Relaxed structures from a DFT study of the ligand transfer F* + TiCl4 → Cl* + TiFCl3, which hands Cl to a top Hf atom (originally bonded to 5 F and 3 O; already with 1 Cl in place of as many F) on fluorinated monoclinic HfO2(-111), with 18.3 F per nm²

They can include metastable forms and reference structures, such as a clean host or a free molecule. Learned potentials proposed many of the starting structures, and made any amorphous part.

A slab (Cl5F47Hf36O48Ti), relaxed in r2SCAN+rVV10 with the first 48 atoms held:
137
Lattice="11.8704 0 0 -4.9449 11.0328 0 0 0 27.5" pbc="T T F"
F 9.338 1.95 6.002
F 3.736 5.632 6
F -1.868 9.308 6
F 6.496 1.331 6.55
F 0.893 5.012 6.549
F 7.156 8.689 6.55
F 2.478 2.904 6.79
F 8.741 6.584 6.793
F 3.136 10.257 6.793
F -0.059 2.375 6.91
F 6.208 6.051 6.912
F 0.603 9.726 6.913
F 7.902 3.656 7.112
F 2.297 7.333 7.113
F -3.308 11.009 7.113
F 10.588 0.273 7.436
F 4.982 3.952 7.436
F -0.624 7.63 7.437
O 4.238 0.622 7.831
Hf 9.644 2.478 7.787
O -1.368 4.301 7.831
Hf 4.039 6.155 7.787
O 4.898 7.978 7.832
Hf -1.566 9.832 7.786
Hf 6.326 0.195 8.047
Hf 0.721 3.875 8.045
Hf 6.986 7.552 8.046
Hf 3.796 2.488 8.232
Hf -1.809 6.166 8.234
Hf 4.457 9.844 8.233
F 8.348 0.873 8.5
F 2.743 4.551 8.499
F -2.862 8.229 8.502
Hf 0.484 0.349 8.714
Hf 6.749 4.027 8.713
Hf 1.143 7.705 8.713
F 1.806 2.053 8.871
O 5.873 2.157 8.941
F 8.072 5.729 8.873
O 0.267 5.835 8.941
F 2.467 9.407 8.875
O 6.533 9.512 8.942
O -0.677 2.062 9.205
O 5.588 5.74 9.205
O -0.017 9.419 9.206
O 8.494 3.226 9.455
O 2.889 6.904 9.455
O -2.716 10.583 9.456
O 3.814 2.889 10.175
O -1.785 6.605 10.163
O 4.461 10.248 10.206
O 6.629 0.199 10.537
O 0.987 3.892 10.477
O 7.258 7.579 10.518
O 0.208 0.257 10.821
O 6.475 3.902 10.814
O 0.878 7.62 10.822
Hf 5.506 1.971 11.118
Hf -0.134 5.664 11.123
O -1.424 4.095 11.218
Hf 6.144 9.353 11.162
O 4.213 0.434 11.29
Hf -0.301 2.329 11.29
Hf 5.974 5.989 11.261
O 4.875 7.766 11.315
Hf 0.399 9.679 11.319
O 9.628 1.67 11.544
Hf 8.538 3.452 11.484
O 4.004 5.363 11.462
Hf 2.918 7.147 11.5
O -1.553 9.061 11.515
Hf -2.671 10.837 11.492
Hf 2.755 3.816 11.69
Hf -2.823 7.489 11.707
Hf 8.406 0.06 11.82
O 8.026 5.507 11.926
O 1.755 1.868 11.958
O 2.446 9.166 12.076
O 1.614 5.581 12.338
O 7.245 1.875 12.417
O -3.921 9.303 12.359
O 4.48 2.933 12.662
O -1.222 6.479 12.669
O 5.095 10.186 12.736
O -0.228 2.757 13.324
O 5.936 6.044 13.314
O 0.511 10.065 13.346
O 2.587 0.099 13.618
O 8.802 3.663 13.597
O 3.248 7.244 13.598
O 2.388 3.667 13.835
O 8.548 7.267 13.759
F 0.157 0.127 13.989
Hf 1.444 1.836 14.025
Hf 7.728 5.414 13.995
F 0.702 7.431 13.975
O 3.038 10.914 14.051
Hf 2.133 9.032 14.186
F 6.293 8.469 14.284
F 5.424 1.373 14.398
F 6.42 3.675 14.426
O -1.484 8.936 14.423
Hf 7.712 1.892 14.545
F -0.13 5.048 14.521
O 9.739 1.529 14.639
Hf 1.96 5.683 14.598
Hf -3.544 9.266 14.601
Hf 4.344 3.321 14.653
Hf -1.317 7.018 14.716
Hf 5.213 10.65 14.887
O 3.983 5.219 15.019
Hf 4.929 6.978 14.979
Hf -0.714 10.723 14.951
Hf -1.39 3.365 15.138
F 4.053 8.953 15.164
F 9.421 5.378 15.325
F 3.101 1.828 15.365
F 0.311 2.121 15.67
F 6.734 6.037 15.653
F 0.926 9.602 15.729
F 2.332 7.34 15.776
F 8.494 3.205 15.937
F -3.011 7.891 16.021
F 6.894 9.939 15.969
F -2.553 10.491 15.986
F 1.742 4.663 16.192
F 6.938 1.308 16.29
F -0.27 6.944 16.304
F 5.056 3.019 16.5
F 4.626 0.433 16.781
F 4.937 7.281 16.837
Cl 4.509 10.995 17.119
Cl -1.008 3.845 17.392
Ti 5.728 1.669 18.019
Cl 7.126 3.2 18.7
Cl 1.545 10.947 19.056
Cl 3.933 2.151 19.16

A slab (Cl5F47Hf36O48Ti), relaxed in r2SCAN+rVV10 with the first 48 atoms held:
137
Lattice="11.8704 0 0 -4.9449 11.0328 0 0 0 27.5" pbc="T T F"
F 9.338 1.95 6.002
F 3.736 5.632 6
F -1.868 9.308 6
F 6.496 1.331 6.55
F 0.893 5.012 6.549
F 7.156 8.689 6.55
F 2.478 2.904 6.79
F 8.741 6.584 6.793
F 3.136 10.257 6.793
F -0.059 2.375 6.91
F 6.208 6.051 6.912
F 0.603 9.726 6.913
F 7.902 3.656 7.112
F 2.297 7.333 7.113
F -3.308 11.009 7.113
F 10.588 0.273 7.436
F 4.982 3.952 7.436
F -0.624 7.63 7.437
O 4.238 0.622 7.831
Hf 9.644 2.478 7.787
O -1.368 4.301 7.831
Hf 4.039 6.155 7.787
O 4.898 7.978 7.832
Hf -1.566 9.832 7.786
Hf 6.326 0.195 8.047
Hf 0.721 3.875 8.045
Hf 6.986 7.552 8.046
Hf 3.796 2.488 8.232
Hf -1.809 6.166 8.234
Hf 4.457 9.844 8.233
F 8.348 0.873 8.5
F 2.743 4.551 8.499
F -2.862 8.229 8.502
Hf 0.484 0.349 8.714
Hf 6.749 4.027 8.713
Hf 1.143 7.705 8.713
F 1.806 2.053 8.871
O 5.873 2.157 8.941
F 8.072 5.729 8.873
O 0.267 5.835 8.941
F 2.467 9.407 8.875
O 6.533 9.512 8.942
O -0.677 2.062 9.205
O 5.588 5.74 9.205
O -0.017 9.419 9.206
O 8.494 3.226 9.455
O 2.889 6.904 9.455
O -2.716 10.583 9.456
O 3.814 2.889 10.175
O -1.784 6.605 10.163
O 4.461 10.248 10.206
O 6.63 0.199 10.537
O 0.988 3.892 10.478
O 7.258 7.579 10.518
O 0.208 0.257 10.821
O 6.475 3.902 10.814
O 0.878 7.62 10.822
Hf 5.506 1.971 11.119
Hf -0.134 5.664 11.123
O -1.424 4.095 11.218
Hf 6.144 9.353 11.162
O 4.213 0.434 11.29
Hf -0.301 2.329 11.291
Hf 5.974 5.989 11.261
O 4.875 7.766 11.315
Hf 0.399 9.679 11.319
O 9.628 1.67 11.544
Hf 8.538 3.453 11.484
O 4.004 5.363 11.462
Hf 2.919 7.147 11.501
O -1.553 9.061 11.515
Hf -2.671 10.837 11.492
Hf 2.755 3.816 11.69
Hf -2.823 7.489 11.707
Hf 8.406 0.06 11.821
O 8.026 5.507 11.926
O 1.756 1.868 11.959
O 2.447 9.166 12.077
O 1.614 5.581 12.337
O 7.244 1.876 12.417
O -3.921 9.303 12.359
O 4.48 2.933 12.662
O -1.222 6.479 12.669
O 5.095 10.185 12.736
O -0.227 2.759 13.324
O 5.937 6.045 13.314
O 0.512 10.065 13.346
O 2.586 0.098 13.619
O 8.802 3.664 13.596
O 3.249 7.244 13.598
O 2.388 3.667 13.835
O 8.548 7.267 13.759
F 0.156 0.129 13.986
Hf 1.444 1.836 14.025
Hf 7.729 5.414 13.994
F 0.703 7.432 13.974
O 3.039 10.915 14.052
Hf 2.134 9.032 14.187
F 6.295 8.47 14.286
F 5.425 1.374 14.399
F 6.42 3.676 14.426
O -1.483 8.936 14.422
Hf 7.712 1.893 14.546
F -0.129 5.049 14.521
O 9.739 1.53 14.639
Hf 1.961 5.683 14.598
Hf -3.543 9.267 14.6
Hf 4.344 3.321 14.653
Hf -1.315 7.019 14.716
Hf 5.214 10.651 14.888
O 3.984 5.219 15.019
Hf 4.931 6.978 14.979
Hf -0.713 10.722 14.951
Hf -1.389 3.366 15.136
F 4.054 8.954 15.164
F 9.422 5.38 15.324
F 3.101 1.828 15.365
F 0.312 2.122 15.67
F 6.736 6.037 15.653
F 0.926 9.602 15.728
F 2.332 7.343 15.776
F 8.494 3.207 15.937
F -3.008 7.891 16.02
F 6.897 9.943 15.967
F -2.55 10.49 15.987
F 1.743 4.664 16.193
F 6.938 1.312 16.293
F -0.267 6.946 16.303
F 5.052 3.019 16.501
F 4.627 0.433 16.78
F 4.939 7.279 16.838
Cl 4.51 10.997 17.119
Cl -1.011 3.85 17.39
Ti 5.727 1.667 18.021
Cl 7.105 3.212 18.709
Cl 1.556 10.948 19.053
Cl 3.927 2.131 19.161

A slab (Cl2F46Hf36O48), relaxed in r2SCAN+rVV10 with the first 48 atoms held:
132
Lattice="11.8704 0 0 -4.9449 11.0328 0 0 0 27.5" pbc="T T F"
F 9.338 1.95 6.002
F 3.736 5.632 6
F -1.868 9.308 6
F 6.496 1.331 6.55
F 0.893 5.012 6.549
F 7.156 8.689 6.55
F 2.478 2.904 6.79
F 8.741 6.584 6.793
F 3.136 10.257 6.793
F -0.059 2.375 6.91
F 6.208 6.051 6.912
F 0.603 9.726 6.913
F 7.902 3.656 7.112
F 2.297 7.333 7.113
F -3.308 11.009 7.113
F 10.588 0.273 7.436
F 4.982 3.952 7.436
F -0.624 7.63 7.437
O 4.238 0.622 7.831
Hf 9.644 2.478 7.787
O -1.368 4.301 7.831
Hf 4.039 6.155 7.787
O 4.898 7.978 7.832
Hf -1.566 9.832 7.786
Hf 6.326 0.195 8.047
Hf 0.721 3.875 8.045
Hf 6.986 7.552 8.046
Hf 3.796 2.488 8.232
Hf -1.809 6.166 8.234
Hf 4.457 9.844 8.233
F 8.348 0.873 8.5
F 2.743 4.551 8.499
F -2.862 8.229 8.502
Hf 0.484 0.349 8.714
Hf 6.749 4.027 8.713
Hf 1.143 7.705 8.713
F 1.806 2.053 8.871
O 5.873 2.157 8.941
F 8.072 5.729 8.873
O 0.267 5.835 8.941
F 2.467 9.407 8.875
O 6.533 9.512 8.942
O -0.677 2.062 9.205
O 5.588 5.74 9.205
O -0.017 9.419 9.206
O 8.494 3.226 9.455
O 2.889 6.904 9.455
O -2.716 10.583 9.456
O 3.82 2.937 10.168
O -1.782 6.602 10.174
O 4.479 10.286 10.193
O 6.62 0.201 10.511
O 1.003 3.889 10.495
O 7.293 7.586 10.534
O 0.222 0.25 10.785
O 6.471 3.926 10.814
O 0.881 7.624 10.814
Hf 5.493 1.983 11.116
Hf -0.122 5.646 11.124
Hf 6.155 9.341 11.14
O 4.19 0.427 11.237
O -1.424 4.084 11.156
O 4.867 7.766 11.18
Hf -0.304 2.315 11.328
Hf 5.993 6.003 11.291
Hf 0.386 9.677 11.273
Hf 8.532 3.488 11.488
Hf 2.937 7.169 11.491
O -1.568 9.066 11.516
Hf -2.691 10.85 11.474
O 9.644 1.676 11.625
O 4.052 5.369 11.592
Hf 2.753 3.808 11.715
Hf -2.818 7.47 11.735
Hf 8.379 0.083 11.776
O 1.76 1.884 11.986
O 8.022 5.508 11.989
O 2.434 9.194 12.055
O 1.649 5.614 12.343
O 7.245 1.914 12.364
O -3.936 9.323 12.417
O 4.382 2.786 12.658
O -1.188 6.457 12.676
O 5.059 10.041 12.71
F -0.187 0.676 13.289
O -0.14 3.068 13.308
O 6.085 6.433 13.322
O 0.587 10.234 13.274
O 2.529 0.089 13.636
O 8.908 3.734 13.588
O 3.298 7.376 13.584
O -3.243 7.312 13.813
O 2.399 3.703 13.906
F 6.294 3.866 13.884
F 0.757 7.57 13.885
O 8.095 0.01 13.962
Hf 1.397 1.865 14.058
Hf 7.739 5.448 14.117
Hf 2.192 9.152 14.17
O -1.361 9.011 14.264
F 5.573 1.488 14.528
Hf 7.697 2.063 14.56
Hf 4.373 3.427 14.638
Hf 2.072 5.8 14.564
Hf -3.351 9.336 14.585
F -0.001 5.257 14.654
Hf -1.218 7.108 14.696
Hf 5.266 10.85 14.674
O 9.725 1.731 14.846
F 6.458 8.827 14.758
Hf -0.643 10.841 14.765
O 4.08 5.369 14.868
Hf -1.311 3.548 15
Hf 4.986 7.165 14.96
F 4.088 9.122 15.113
F 3.23 1.757 15.309
F -2.346 5.477 15.317
F -4.374 11.02 15.299
F 0.445 2.534 15.682
F 7.809 3.79 15.696
F 6.738 6.207 15.7
F 2.29 7.561 15.713
F 0.934 9.894 15.711
F -2.866 8.025 16.041
F -2.073 10.413 16.125
F 7.382 1.237 16.237
F 1.912 4.921 16.247
F -0.245 7.208 16.325
F 5.158 3.228 16.358
F 4.807 7.299 16.829
Cl 5.263 10.718 17.03
Cl -1.455 3.678 17.337
